Calculated properties

| crystal | case | theory | remark | E_vert(-1 → -2) − EV in 4H-SiC [eV] | Franck-Condon shift in the final state of the -1 → -2 charge transition [eV] | ΔQ = (Σ mi ΔR_i²)^½ between charge states -1 and -2 [amu^½ Å] |
|---|---|---|---|---|---|---|
| O_i near the SiO2/4H-SiC(11-20) interface | 0.8 Å from interface 1 in a-SiO2, bonded to 2 Si for q = 0 and to 2 Si for q = -2 | HSE06 | one site in one model; a metastable level; includes a wider rearrangement of the stack; its rebonding leaves an atom further out short of a bond; the defect moves or rebonds away from this site; not converged with the cell's size; its depth differs with its charge; this method missed its lab check; includes rebonding | 2.61 | 0.59 | 20.7 |